When a single bismuth atom on the (100) face of gold is calculated with r2SCAN+rVV10, the shortest distance to an Au atom at the most stable adsorption site is 2.78 Å, the adsorption height at the most stable site, measured from the clean surface's topmost atom is 1.79 Å, the Bader charge at the lowest-energy site is 0.58 e and the magnitude of the Hirshfeld atomic spin population N↑ − N↓ of the adatom at the minimum-energy site is 0.00 Bohr magnetons.